{"compound": "gas-phase dissociation Ru(allyl)Br(CO)2⁺ → RuBr(CO)2⁺ + allyl", "method": "ωB97M-V//ωB97X-D3(BJ)", "remark": "not checked against measurements", "dissociation energy D_0 [eV]": 2.83}
{"compound": "added zinc atom in amorphous silicon oxycarbide with 9% C and no H", "system": "charge +2, Fermi level at the gap centre, ⟨lowest-energy site⟩ averaged over the simulation cells", "method": "HSE06 on r2SCAN geometries", "remark": "not checked against measurements; the glass is a bond-switching model", "insertion energy relative to an isolated Zn atom [eV]": 1.37}
{"compound": "Mo adatom on free-standing monolayer h-BN", "method": "HSE", "remark": "such sites, shapes and spins missed their lab check", "total spin moment, charge state +1 [μ_B]": 5, "d_min(Mo–N) in charge state +1 [Å]": 2.22, "Bader partial charge on the Mo atom, cell charge +1 [e]": 0.81, "total spin moment, charge state 0 [μ_B]": 6, "d_min(Mo–B) in charge state 0 [Å]": 3.97, "Bader partial charge on the Mo atom, cell charge 0 [e]": 0.03}
{"compound": "hexagonal NbRh3", "space_group": "No. 194", "method": "r²SCAN", "lattice constant a [Å]": 5.503, "unit-cell parameter c [Å]": 4.409}
{"compound": "S substituting for Co at the coincidence interface of Si-terminated CoSi2(111) with two sheets of graphene", "system": "solute coverage of one atom per 1.10 nm², surface unit cells matched 3:7, relative rotation 10.9°, 0.1% and 0.1% strain on graphene", "method": "r2SCAN+rVV10", "remark": "the same calculation in r2SCAN missed its lab check; an idealized interface, with no sites tried inside the graphene", "change in ideal cleavage energy per impurity atom with the impurity staying on graphene (Rice–Wang, negative if weakening) [eV]": 4.04, "change in the work of separation per area (solute on the graphene fracture surface) [J/m²]": 0.59}
{"compound": "first transition state in the aqueous cleavage of the Si-N bond of SiF3-NHSiH3 (a cluster model of silicon nitride) by F⁻", "system": "no further explicit waters, etchant at 1 mol/L, associative path; at this point: Si-F forms", "method": "ωB97M-V/SMD//B3LYP-D4", "WBI of the Si–N bond to the leaving group": 0.87, "partial charge on the central Si from IAO population analysis [e]": 2.06, "leaving-nitrogen IAO charge [e]": -1.24, "Wiberg bond index of the forming Si–F bond": 0.08}
{"compound": "cubic yttrium oxide", "system": "Au substituting for Y, substitutional on Wyckoff letter d (multiplicity 24), surrounded by 6 oxygen atoms averaging 2.28 Å away", "method": "HSE", "remark": "spin-orbit coupling matters here, and is left out; less sure for a partly filled d or f shell; the host's gap may be too narrow", "(2−/0) CTL above the VBM [eV]": 2.76, "(2−/0) CTL below the CBM [eV]": 2.90}
{"compound": "amorphous In-Ga-Zn oxide (In:Ga:Zn = 1:3:2)", "system": "O atom (bonded to 3 Ga; 3.12 Å from the defect) at interstitial H (charge -1; as a hydroxyl; nearest metals Ga at 2.4 Å, Zn at 2.7 Å, Ga at 2.9 Å, In at 3.1 Å and In at 3.2 Å)", "method": "HSE06 on r2SCAN geometries", "remark": "such values missed their lab check; a learned potential made the glass; metals trap two of the electrons, and in HSE06 such forms are almost never as stable as charge +1; includes a lasting rearrangement of the glass", "¹⁷O NMR quadrupolar coupling parameter C_Q [MHz]": 6.41}
{"compound": "gas-phase FCO fragmenting into CF and atomic oxygen", "method": "PBE0-D3(BJ)//ωB97X-D3(BJ)", "remark": "not checked against measurements", "0 K bond dissociation energy [eV]": 6.98}
{"compound": "anatase titanium dioxide", "space_group": "No. 141", "system": "C in an interstitial position, chemical potentials referenced to the elemental phases", "method": "rev-vdW-DF2 with HSE06 band edges", "remark": "a lower state may be missing; not checked against measurements", "defect formation enthalpy with the Fermi energy at midgap [eV]": -1.64, "lowest-formation-energy charge state at midgap [e]": 4}
{"compound": "Si (silicon)", "system": "substitutional Cu atom", "method": "HSE", "remark": "less sure for a partly filled d or f shell; a charge may not be stable; this method missed its lab check", "(2−/−) CTL above the VBM [eV]": 0.97, "(2−/−) CTL below the CBM [eV]": 0.17, "measured": "Si (Fd-3m): defect level below the conduction band 0.167 eV (for Cu, substitutional, double acceptor, -/2- transition, thermal activation energy, DLTS), defect level below the conduction band 0.16 eV (for Cu, double acceptor, substitutional)"}
{"compound": "Re on W's site in free-standing monolayer WSe2 (2H) under 2% biaxial tension", "method": "HSE", "remark": "a hybrid suits the metal reservoir poorly; not checked against measurements", "E_form (neutral, hcp Re and bcc W references) [eV]": 1.44}
{"compound": "zinc-blende Si0.5Ge0.5", "space_group": "No. 216", "system": "C in an interstitial position, chemically ordered alloy, most stable configuration at every charge state", "method": "HSE", "remark": "not checked against measurements", "change in defect formation energy at -1.5% volumetric strain under hydrostatic deformation, charge state -1, Fermi level at the VBM [meV]": 67, "change in defect formation energy at +1.5% volumetric strain under hydrostatic deformation, charge state -1, Fermi level at the VBM [meV]": -67, "ΔE_f at -2% biaxial strain in the (001) plane, lowest-energy defect orientation, q = -1, E_F = E_VBM [meV]": -384, "ΔE_f at +2% biaxial strain in the (001) plane, lowest-energy defect orientation, q = -1, E_F = E_VBM [meV]": -490, "formation enthalpy change of the defect in charge state -1 with uniaxial loading along [110] to -1% strain, preferred orientation, Fermi energy at the valence-band edge [meV]": -188, "formation enthalpy change of the defect in charge state -1 with uniaxial loading along [110] to +1% strain, preferred orientation, Fermi energy at the valence-band edge [meV]": -120}
{"compound": "cubic Nb (niobium)", "space_group": "No. 229", "system": "impurity-diffusion jump of one rhodium atom into a neighboring niobium vacancy, jump distance 2.86 Å, fractional displacement (0.5, 0.5, 0.5)", "method": "PBEsol + a wind-force scattering model", "remark": "the same calculation in r2SCAN missed its lab check; its sign is often wrong in transition metals", "electron-wind parameter K = ρZ_wind for I ∥ jump vector, counted negative when the wind drives the atom along the electron flow [uOhm cm]": 71}
{"compound": "the gas-phase dissociative ionization e⁻ + pyrrole → C4H4N⁺ (SMILES C1=C[N]C=C1) + H + 2 e⁻", "method": "ωB97M-V//ωB97X-D3(BJ)", "remark": "a ground state's spin is unsure", "E_th (thermochemical, 0 K) [eV]": 13.05}
{"compound": "Si(001)/nitrided SiO2/HfO2 stack", "system": "Si atom (bonded to 3 Si at 2.38 to 2.40 Å; 0.0 Å from the defect's centre; 0.2 Å into the Si from the Si/SiO2 interface at the channel's lower face) at a Si dangling bond (backed by three Si) (charge -1; 0.2 Å into the Si from the Si/SiO2 interface at the channel's lower face) in a stack", "method": "HSE06 ΔSCF", "remark": "atoms' shifts narrowly missed their lab check; one small model of the interface; the frozen core made Si's shifts 12% too large in test molecules", "Si 2p BE shift vs. the same atom without the defect [eV]": -1.50}